Computed values

The Nb_Hf–Ba_Hf complex in monoclinic hafnium oxide (charge 0, spin 1/2, about C1 symmetry, nucleus: O with 2 Hf at 2.00 to 2.06 Å, 1 O at 2.04 Å and 1 Ba at 2.45 Å, 2.04 Å from the atom with the most spin) was studied in DD-PBE0 on HSE06 geometries (remark: this charge is never the stable one), where its isotropic part of the ¹⁷O hyperfine tensor equals -63.2 MHz, its uniaxial hyperfine constant b of the oxygen-17 nucleus (A∥ = a + 2b) equals -71.8 MHz, its oxygen-17 quadrupole coupling constant (QCC) equals -6.19 MHz and its site spin magnetisation (Voronoi-cell integration) equals 0.424 electrons.